First-principles data

Crystal & Space group & System & Method & Remark & Surface energy [J/m2] \\
\hline
ordered In0.6Al0.4P & Cm, #8 & (010) face, thickness t = 8.1 Å & r2SCAN+D4 & - & 0.91 \\
Zn2SiO4 & I-42m, #121 & (101) face, thickness t = 4.0 Å & SCAN & doubtful: it includes the strain energy of another functional's geometry & 0.83 \\
LuPb2 & I4/mmm & (100) surface, 11.5 Å film & DFT-HSE06 & doubtful: it includes the strain energy of another functional's geometry & 0.71 \\
CaPt2Ga2 & P4/nmm & (100) surface, 8.2 Å film & DFT-PBEsol & - & 1.22 \\
NbPdSi & Pnma, #62 & (010) face, thickness t = 7.5 Å & r2SCAN+D3(BJ)-ATM & - & 2.72 \\
La4YIn5 & P4/mmm, #123 & (110) face, thickness t = 10.8 Å & DFT-HSE06 & doubtful: it includes the strain energy of another functional's geometry & 0.84 \\
CaPtZn3 & Cmcm & (110) surface, 20.5 Å film & SOGGA & doubtful: it includes the strain energy of another functional's geometry & 1.12 \\
MnAuZn2 & I-4m2 & (100) surface, 6.0 Å film & HSE12s & doubtful: it includes the strain energy of another functional's geometry & 0.99 \\
ZrBi & P4/nmm, #129 & (100) face, thickness t = 11.9 Å & rMS-RPBEl & doubtful: it includes the strain energy of another functional's geometry & 1.20 \\
Y5Pd4In & P4/mmm, #123 & (101) face, thickness t = 13.7 Å & DFT-r2SCAN & - & 1.41 \\
AgHg2InS4 & Cm, #8 & (010) face, thickness t = 6.2 Å & DFT-HSE06 & doubtful: it includes the strain energy of another functional's geometry & 0.21 \\
In2AlSb3 & Imm2, #44 & (010) face, thickness t = 6.8 Å & PET-MAD-S 1.6 (machine-learned potential) & - & 0.50 \\
Zr3Pd2In & P4/mmm, #123 & (110) face, thickness t = 8.9 Å & MACE-MPA-0 (machine-learned potential) & - & 1.31 \\
ordered In0.5Ga0.5Sb & Pmn2_1, #31 & (100) face, thickness t = 11.1 Å & DFT-PBEsol & - & 0.52 \\
Mg4ScZn5 & P4/mmm, #123 & (110) face, thickness t = 9.2 Å & DFT-r2SCAN & doubtful: the cells may differ in a second way, such as a distortion that only some of them made, so their differences needn't come from the stated change & 0.90 \\
Mg4PtSi2 & R-3m, #166 & (11-20) face, thickness t = 8.8 Å & PET-MAD-S 1.6 (machine-learned potential) & - & 0.98 \\
InGa4As5 & I-4m2 & (100) surface, 4.1 Å film & r2SCAN+rVV10 & - & 0.66 \\
NaBGeO4 & I-4, #82 & (100) face, thickness t = 12.1 Å & DFT-HSE06 & - & 1.46 \\
Zr2Ta3Si4 & P2_1/c, #14 & (010) face, thickness t = 6.8 Å & vdW-DF3-opt1 & doubtful: it includes the strain energy of another functional's geometry & 2.77 \\
Ti4VPd3 & P4/mmm, #123 & (110) face, thickness t = 4.1 Å & DFT-r2SCAN & - & 1.87 \\
MgC2 & P4_2/mnm, #136 & (100) face, thickness t = 11.8 Å & DFT-HSE06 & - & 1.12 \\
PbSnTe2 & R3m, #160 & (11-20) face, thickness t = 6.6 Å & PET-OMat-S (machine-learned potential) & - & 0.24 \\
Au3SbBi2 & Cmcm & (100) surface, 13.6 Å film & AM05 & doubtful: it includes the strain energy of another functional's geometry & 0.66 \\
CoPt2 & I41/amd & (110) surface, 4.0 Å film & PBEsol+SOC & - & 2.40 \\